Calculated properties

Task: estimate the DD-PBE0 on HSE06 geometries result for a complex of the lithium interstitial and a manganese-on-gallium substitution (Li_i–Mn_Ga) in gallium(III) nitride (GaN) (Q = +1, S = 2, ~C1).
Answer: net spin on all the Ga atoms 0.11 electrons, net spin on all the Li atoms 0.02 electrons, net spin on all the Mn atoms 3.74 electrons and net spin on all the N atoms 0.13 electrons